DFT results

According to r2SCAN+rVV10, the band of the Ga-N stretch of NH2 bonded to Ga and Hf (mixed with the Ga-N stretch of NH bonded to Ga and Hf; Hf-N stretch of NH bonded to Ga and Hf; one mode per cell) at the reacting site after the step N-H* + HfCl4 → N-HfCl3* + HCl on GaN(101̄0) surface with each top-layer Ga capped by one NH₂ and each top-layer N by one H (cell area 1.0 nm²) (remark: not checked against measurements; the product may have lower forms) has an out-of-plane IR intensity per cell of 14 km/mol.

According to optB88-vdW//rev-vdW-DF2, the reaction MoO2Br2* + Si* → MoO2Br* + SiBr* on Si-terminated Mo3Si(110) precovered with 11.8 O per nm² (1.35 nm² cell) (remark: the same calculation in rev-vdW-DF2 missed its lab check on clean surfaces' barriers; the surface itself rearranges; the layer rearranges into a higher form than its reference, and a lower one may exist; the layer has a lower arrangement that the search missed; the barrier may be too low, as DFT didn't follow the whole path; DFT didn't follow the whole path) has an ETS − EIS, with the reactants adsorbed separately as the initial state of 1.70 eV.

At the RPBE ΔSCF on r2SCAN+rVV10 geometries level, a surface Rh atom (bonded to 9 Rh, and to Si of the adsorbate; 0.1 Å above the adsorbate-free surface's top heavy atom) beside the adsorbed product of the step SiCl4 → SiCl3* + Cl* on clean (111) surface of rhodium (θ = 1.01 nm⁻²) (remark: its lab check passed, but had no case like this; the product may have lower forms) shows a Rh 3d5/2 binding energy (referenced to the Fermi level, calibrated to one measured line) of 307.16 eV and a Rh 3d5/2 binding energy shift relative to the substrate peak of -0.06 eV.

According to DD-PBE0 on HSE06 geometries, Tc at the Si position in zinc-blende SiGe (an ordered alloy, charge 0, spin 1/2, about D2d symmetry, nucleus: Si with 4 Ge at 2.40 to 2.41 Å, 3.93 Å from the atom with the most spin, mean of 8 alike) has a spin-up minus spin-down electron count in the atom's Voronoi cell of 0.002 electrons.

At the r2SCAN+rVV10//rev-vdW-DF2 level, Al(CH3)2Cp adsorbed on Al-terminated D023-ZrAl3(110) (remark: the same calculation in rev-vdW-DF2 missed its lab check; some starts fell apart, so it may be short-lived) shows a formation energy (against Al(CH3)2Cp(g)) of -1.59 eV and a formation energy referenced to solid Al and gas-phase CH₄ and H₂ of 6.30 eV.

According to PBE0-D3(BJ)/SMD//B3LYP-D4, Ge–Si oxidation by H₂O₂(aq) in SiGe modeled as the GeH₂(SiH₃)-SiH₃ cluster (4 additional explicit water molecules, 1 M etchant, stepwise oxidation) (remark: this method missed its lab check; no saddle was found, so a constrained structure stands in for it) has an activation free energy from the separated reactants to the first transition state (Si–O bond formation) at 25 °C of 97.4 kJ mol⁻¹.

According to HISS, W_Hf near the interface of monolayer WSe₂ capped with amorphous HfO₂ (distance to interface 1 = 2.7 Å, in a-HfO₂, O coordination number 7) (remark: one site in one model; one charge is only metastable; the glass itself may hold the carrier; includes a wider rearrangement of the stack; not converged with the cell's size; the same calculation in HSE06 missed its lab check) has a trap energy above the valence band of 1L WSe₂, -1/-2 transition of 2.56 eV.

At the DD-PBE0 on HSE06 geometries level, the complex formed by a Si-on-C antisite and O at the C position in 4H-SiC (4H host, one h and one k site of the C sublattice, +1 charge state, spin-1/2, near-Cs symmetry) (remark: this charge is never the stable one) shows a total carbon spin population of 0.20 electrons, a total oxygen spin population of 0.10 electrons and a total silicon spin population of 0.70 electrons.

According to r2SCAN+rVV10, Cl/Ta(110) with 19.6 Cl atoms nm⁻² adsorbed on the originally clean surface (0.92 nm² surface cell) (remark: a rebuilt layer, which a real surface needn't reach) has a number of cleaved back bonds in the supercell of 12.

At the r2SCAN+rVV10 level, the etch step (*Ge)2(*GeH)Ge(OH) + HCl(g) → (*Ge)2(*GeH)GeCl + H2O(g) (HCl replacing OH) on Ge(100)-(2×1), with one OH and one H on each dimer, and every OH on the same side of the row (at the Ge that starts bonded to O at 1.80, Ge at 2.44, Ge at 2.45 and Ge at 2.52 Å, whose 1.80 Å bond breaks, 1.28 nm² cell) (remark: this method missed its lab check on barriers; a higher saddle may lie on the way; a proton is already shared or passed in the adsorbed state; the saddle covers only a later part of the step) shows an activation energy Ea with respect to the adsorbed reactant state of 0.16 eV.

According to transition-state theory with Eckart tunneling on ωB97M-V//ωB97X-D3(BJ), the gas-phase abstraction Al(CH3CH(CH3)O)(CH3)2 + H → Al(CH3CH(CH3)O)(CH2)(CH3) + H2 has a decadic logarithm of the fraction of reactive collisions in the infinite-pressure limit at 100 °C of -6.7, a decadic logarithm of the fraction of reactive collisions in the infinite-pressure limit at 200 °C of -5.9, a decadic logarithm of the fraction of reactive collisions in the infinite-pressure limit at 300 °C of -5.3 and a decadic logarithm of the fraction of reactive collisions in the infinite-pressure limit at 400 °C of -4.9.

According to r2SCAN+rVV10, polar orthorhombic (Pca21) Hf0.5Zr0.5O2 with Ba on 3.12% of the cation sites and compensating vacancies on 1.56% of the O sites (clamped to the polar phase's (001) plane at +2% biaxial strain, in its own lowest orientation, one quasi-random Zr16Hf15BaO63 cell) (remark: not checked against measurements) has a relative energy (polar Pca2_1 film = 0) of -16.1 meV per formula unit.

According to r2SCAN+rVV10, the reaction H2 → H* + H* (dissociative adsorption) on adsorbate-free monoclinic WO₃(001) (1.08 nm² surface cell) has a Bader charge of the reacting W atom at the transition state of 3.07 e and a Bader charge of the reacting O atom at the transition state of -0.98 e.

At the r2SCAN+rVV10 level, wurtzite GaN with Ca on 4.17% of the cation sites and Ge on 4.17% of the cation sites (stress-free, one quasi-random Ga44Ca2Ge2N48 cell) (remark: not checked against measurements) shows a kt² of 1.9 %.

According to r2SCAN+rVV10, a parallel bilayer of CdI2-type ZnBr2 on ZrSe2 midway between AbC AbC and AbC BcA stacking (atomic planes listed from the bottom, A/B/C for anions, layers strained to share one in-plane unit cell) (remark: not checked against measurements) has a relative energy with respect to AbC AbC stacking of 17.24 meV per unit cell, an interlayer spacing d (between the facing atomic planes) of 3.322 Å and an out-of-plane potential difference (top minus bottom, in vacuum) of 89.2 mV.

At the r2SCAN+rVV10//rev-vdW-DF2 level, Ta(CH₃O)(NH₂)* → Ta(CH₃O)* + NH₂* on TaN(101̄1) (ε phase, N-term.) (remark: this method puts whole depositions too far uphill) shows a surface reaction energy ΔE, each adsorbate in its own cell of -0.11 eV.